compound; space group; case; theory; work function [eV]
W2NiB2; Immm, #71; (1 1 2) face, spin-unpolarized; r2SCAN; 5.01